Simulation summary

- Mg14AlBi (P-6m2): r2SCAN volume 22.5 Å³ per atom
- Sc2Mo (P4/nmm): r2SCAN volume 21.4 Å³ per atom